1. (001)-oriented Au₃Bi₂In₂ surface (C2/m), 17.2 Å thick film: HSE06 calculated band gap E_g 0.00 eV
2. Ba₂Zn, (110)-oriented film, roughly 12 Å in thickness, outermost Ba sites occupied by Ca: r2SCAN calculated band gap E_g 0.00 eV
3. Co2Se3, (0001) film, about 10 Å thick, with Fe for the outermost Co: OFR2 calculated band gap E_g 0.00 eV
4. (110)-oriented AgMg₅Sn₄ surface (P4/mmm), 4.7 Å thick film: HSE06 calculated band gap E_g 0.00 eV
5. Mg2PtSn (P63/mmc), (11-20) surface, 11.5 Å film: HSE06 calculated band gap E_g 0.00 eV
6. LaMgNS (Pmc2₁): B1WC calculated band gap E_g 0.92 eV
7. GeHfMo (Pnma): HSE06 calculated band gap E_g 0.00 eV
8. Mg2STe (R3m): PBEsol+SOC calculated band gap E_g 1.13 eV